DFT results

Gd3InN (Pm-3m) by r2SCAN => pressure derivative of the highest mode frequency 8.6 cm-1/GPa, mode Grüneisen parameter γ of the highest optical phonon 2.21, lowest mode gamma of vibrations at 50 cm-1 or higher 0.6, bulk modulus of elasticity 85 GPa